Computed values

r²SCAN+U run on RbPuTiBr6 [C2/c] finished: volume = 38.5 Å³/atom